With r²SCAN+rVV10, we obtain for TbPrNBr₃ in C2/m (remark: 4f levels left out) an energy above hull of 20 meV/atom and a density of 5.66 g/cm³. Calculations on Co₂TaHf₂ in Immm with r²SCAN yield a theoretical band gap of 0.00 eV. Calculations on C₁₇H₁₂FN₃OS₂ in P1̄ with HSE06 yield a theoretical least direct gap of 3.81 eV and a theoretical band gap with spin-orbit coupling of 3.80 eV. Calculations on Cu₃Sr₂Si₅ in Ibam with r²SCAN yield a states at the Fermi level of 0.22 per eV per atom.